Computed values

## asymmetric (4̄ 7 1̄)/(1 6̄ 13) grain boundary with a misorientation of 67° in C11b MoSi₂
r²SCAN results
V_exc per unit area: 0.28 Å
shortest Si–Si interatomic distance: 2.28 Å
minimum Si-Mo internuclear distance: 2.31 Å
shortest Mo–Mo interatomic distance: 2.91 Å

## asymmetric 50.1° grain boundary (2 -3 0)/(-2 8 -7) (Σ39) in CsCl-type NiAl
r²SCAN results
V_exc per unit area: 0.34 Å
shortest Al–Al interatomic distance: 2.56 Å
minimum Al-Ni internuclear distance: 2.26 Å
shortest Ni–Ni interatomic distance: 2.41 Å

## asymmetric 52.2° grain boundary (3 -4 0)/(2 -11 10) (Σ75) in bcc Ta
r²SCAN results
remark: may depend on the cell's size
V_exc per unit area: 0.16 Å
shortest Ta–Ta interatomic distance: 2.59 Å

## Si-rich antiphase boundary on (1 1 1) with displacement vector 1/2[1 0 0] in fluorite NiSi2
r²SCAN results
excess volume per area (against the perfect crystal with as many atoms): 0.35 Å
shortest Si–Si interatomic distance: 2.41 Å
minimum Si-Ni internuclear distance: 2.28 Å
shortest Ni–Ni interatomic distance: 3.79 Å

## Os₂Al₃-type Ru₂Al₃ 78° (1 2̄ 11)/(6 1 1̄1) asymmetric GB
r²SCAN results
V_exc per unit area: 0.32 Å
shortest Al–Al interatomic distance: 2.51 Å
minimum Al-Ru internuclear distance: 2.36 Å
shortest Ru–Ru interatomic distance: 2.56 Å

## asymmetric 33.6° grain boundary (-2 -13 5)/(-3 -3 2) (Σ33) in fcc Rh
r²SCAN results
V_exc per unit area: 0.37 Å
shortest Rh–Rh interatomic distance: 2.35 Å

## the asymmetric 35.4° grain boundary (1 -4 1)/(-11 -4 5) (Σ27) in fluorite CoSi2
r²SCAN results
remark: may depend on the cell's size
V_exc per unit area: 0.17 Å
shortest Si–Si interatomic distance: 2.31 Å
minimum Si-Co internuclear distance: 2.18 Å
shortest Co–Co interatomic distance: 2.51 Å

## Ru-rich (2 1 0) antiphase boundary with displacement vector 1/2[1 1̄ 1] in CsCl-type RuAl
r²SCAN results
excess volume per area (against the perfect crystal with as many atoms): 0.16 Å
shortest Al–Al interatomic distance: 2.81 Å
minimum Al-Ru internuclear distance: 2.52 Å
shortest Ru–Ru interatomic distance: 2.60 Å

## antiphase boundary on (1 1 1) with displacement vector 1/2[1 -1 0] in L12 Al3Lu
r²SCAN results
V_exc per unit area: 0.22 Å
shortest Al–Al interatomic distance: 2.82 Å
minimum Al-Lu internuclear distance: 2.87 Å
shortest Lu–Lu interatomic distance: 3.19 Å

## asymmetric 60° grain boundary (3 1 -12)/(0 0 1) in D023 Al3Zr
r²SCAN results
V_exc per unit area: 0.21 Å
shortest Al–Al interatomic distance: 2.57 Å
minimum Al-Zr internuclear distance: 2.66 Å
shortest Zr–Zr interatomic distance: 3.23 Å

## asymmetric 44.4° grain boundary (1 -11 5)/(-1 -1 1) (Σ21) in fcc Al
r²SCAN results
V_exc per unit area: 0.37 Å
shortest Al–Al interatomic distance: 2.62 Å

## asymmetric 21.8° grain boundary (1 -5 3)/(1 -17 5) (Σ21) in CsCl-type IrAl
r²SCAN results
V_exc per unit area: 0.53 Å
shortest Al–Al interatomic distance: 2.55 Å
minimum Al-Ir internuclear distance: 2.41 Å
shortest Ir–Ir interatomic distance: 2.57 Å

## the asymmetric 27.8° grain boundary (2 -8 7)/(-10 4 1) (Σ13) in L12 Al3Li
r²SCAN results
V_exc per unit area: 0.36 Å
shortest Li–Li interatomic distance: 2.64 Å
minimum Li-Al internuclear distance: 2.56 Å
shortest Al–Al interatomic distance: 2.61 Å

## asymmetric 43.2° grain boundary (5 -8 4)/(-10 -2 1) (Σ35) in L12 Ni3Si
r²SCAN results
remark: may depend on the cell's size; without spin, though a magnetic state lies lower
V_exc per unit area: 0.27 Å
shortest Si–Si interatomic distance: 2.63 Å
minimum Si-Ni internuclear distance: 2.10 Å
shortest Ni–Ni interatomic distance: 2.28 Å

## asymmetric 40° grain boundary (8 -5 2)/(1 -3 1) in L10 TiAl
r²SCAN results
remark: without spin, though a magnetic state lies lower; its electronic or magnetic state is unsure
V_exc per unit area: 0.32 Å
shortest Al–Al interatomic distance: 2.50 Å
minimum Al-Ti internuclear distance: 2.62 Å
shortest Ti–Ti interatomic distance: 2.66 Å

## asymmetric 52.2° grain boundary (5 -11 3)/(-5 -9 7) (Σ31) in bcc W
r²SCAN results
V_exc per unit area: 0.26 Å
shortest W–W interatomic distance: 2.50 Å

## asymmetric 46.4° grain boundary (12 -11 5)/(16 -3 -5) (Σ29) in fcc Cu
r²SCAN results
V_exc per unit area: 0.18 Å
shortest Cu–Cu interatomic distance: 2.28 Å

## 43° (6̄ 4 2 11)/(3 2̄ 1̄ 1̄) asymmetric GB in hcp Ru
r²SCAN results
V_exc per unit area: 0.34 Å
shortest Ru–Ru interatomic distance: 2.32 Å

## asymmetric 69° (7̄ 1̄ 4̄)/(1̄ 2̄ 3) GB in θ-phase CuAl₂
r²SCAN results
remark: a lower structure may exist
V_exc per unit area: -0.02 Å
shortest Al–Al interatomic distance: 2.61 Å
minimum Al-Cu internuclear distance: 2.36 Å
shortest Cu–Cu interatomic distance: 2.36 Å

## the asymmetric 40.5° grain boundary (5 -14 3)/(-5 -13 6) (Σ23) in fcc Ag
r²SCAN results
V_exc per unit area: 0.41 Å
shortest Ag–Ag interatomic distance: 2.62 Å

## asymmetric 51.7° grain boundary (6 -8 5)/(2 0 -1) (Σ25) in L12 Al3Sc
r²SCAN results
V_exc per unit area: 0.43 Å
shortest Al–Al interatomic distance: 2.53 Å
minimum Al-Sc internuclear distance: 2.65 Å
shortest Sc–Sc interatomic distance: 3.09 Å

## asymmetric 48.6° grain boundary (2 -5 0)/(-14 -1 8) (Σ87) in fcc Ir
r²SCAN results
V_exc per unit area: 0.41 Å
shortest Ir–Ir interatomic distance: 2.38 Å

## asymmetric 52.2° grain boundary (3 -4 0)/(2 -11 10) (Σ75) in CsCl-type RhAl
r²SCAN results
V_exc per unit area: 0.48 Å
shortest Al–Al interatomic distance: 2.55 Å
minimum Al-Rh internuclear distance: 2.31 Å
shortest Rh–Rh interatomic distance: 2.64 Å

## FeB-type TiSi 42° (0 0 1̄)/(0 2 3̄) asymmetric GB
r²SCAN results
V_exc per unit area: 0.07 Å
shortest Si–Si interatomic distance: 2.30 Å
minimum Si-Ti internuclear distance: 2.40 Å
shortest Ti–Ti interatomic distance: 2.72 Å

## asymmetric 55.9° tilt grain boundary about [110], (-1 1 11)/(-7 7 5) in bcc Mo
r²SCAN results
V_exc per unit area: 0.25 Å
shortest Mo–Mo interatomic distance: 2.41 Å

## Si-rich antiphase boundary on (0 0 1) with displacement vector 1/3[0 0 -1] in C11b WSi2
r²SCAN results
excess volume per area (against the perfect crystal with as many atoms): -0.01 Å
shortest Si–Si interatomic distance: 2.54 Å
minimum Si-W internuclear distance: 2.58 Å
shortest W–W interatomic distance: 3.21 Å

## asymmetric 40.5° grain boundary (5 -14 3)/(-5 -13 6) (Σ23) in CsCl-type OsAl
r²SCAN results
remark: a lower structure may exist
V_exc per unit area: 0.34 Å
shortest Al–Al interatomic distance: 2.41 Å
minimum Al-Os internuclear distance: 2.37 Å
shortest Os–Os interatomic distance: 2.39 Å

## asymmetric 44.4° grain boundary (1 -11 5)/(-1 -1 1) (Σ21) in fluorite PtAl2
r²SCAN results
V_exc per unit area: -0.29 Å
shortest Al–Al interatomic distance: 2.62 Å
minimum Al-Pt internuclear distance: 2.42 Å
shortest Pt–Pt interatomic distance: 2.84 Å